YCo2Si2 (I4/mmm, no. 139) by derived from the RPA on formation and cohesion (on PBEsol's orbitals) -> gravimetric heat of formation (RPA, exothermic positive) 1.421 kJ/g
CrB-type YGe by derived from the RPA on formation and cohesion (on PBEsol's orbitals) -> gravimetric heat of formation (RPA, exothermic positive) 1.146 kJ/g